{"formula": "intermetallic Co5Ni3Ru2", "sg": "#38", "xc": "GGA-PBEsol", "average DOS within approximately ±0.2 eV of the Fermi level [states/eV per atom]": 1.162, "spin polarization P close to the Fermi level [%]": -19.66, "maximum local spin moment [μ_B]": 1.602}